AlH2 adsorbed on θ-CuAl2(101) (Al/Cu-terminated); rev-vdW-DF2; q_ads (Bader): 0.09 e; ΔΦ upon adsorption (1 adsorbate per 1.41 nm²): 0.07 eV; ω_max of the adsorbate (harmonic): 1846 cm-1
Ru(C2H4)F4 adsorbed on the Al/Ru-terminated RuAl(110) surface; rev-vdW-DF2 (remark: some starts fell apart, so it may be short-lived); q_ads (Bader): -2.22 e; ΔΦ upon adsorption (1 adsorbate per 1.01 nm²): 0.04 eV; ω_max of the adsorbate (harmonic): 3138 cm-1
CH3O on CO/Ir(111) at a precoverage of 7.8 CO/nm², surface cell area 1.03 nm²; rev-vdW-DF2 (remark: the layer rearranges into a higher form than its reference, and a lower one may exist); q_ads (Bader): -0.37 e; work-function difference between the surface with and without the adsorbate: -0.29 eV; ω_max of the adsorbate (harmonic): 3015 cm-1
RhH(CO)4 adsorbed on Rh(111) precovered with 6.0 NH per nm², 1.01 nm² cell; rev-vdW-DF2 (remark: a bond is so stretched that an adsorbate may be little more than its pieces; the layer rearranges into a higher form than its reference, and a lower one may exist; an adsorbed state may be short-lived; it may split as it lands); q_ads (Bader): -0.79 e; work-function difference between the surface with and without the adsorbate: 1.26 eV; ω_max of the adsorbate (harmonic): 2002 cm-1